DFT results

At the DFT (r2SCAN) level, a Ga atom (bonded to 5 O; 2.67 Å from the defect) at interstitial H (charge -1; as H on metal; nearest metals In at 2.1 Å, In at 2.1 Å, Zn at 2.7 Å, Ga at 2.7 Å and In at 2.7 Å) in a-InGaZnO$_4$ (remark: not checked against measurements; a learned potential made the glass; usually not the lowest form at this charge; without the cell's charged background, about 0.2 eV higher per unit of positive charge; with the core hole its sign may differ) shows a Ga 1s XPS binding energy shift (initial-state approximation) referenced to the mean of all Ga sites in the defect-free film of 0.08 eV and a Ga 1s BE shift (initial state only, same atom, defective minus pristine) of -0.02 eV.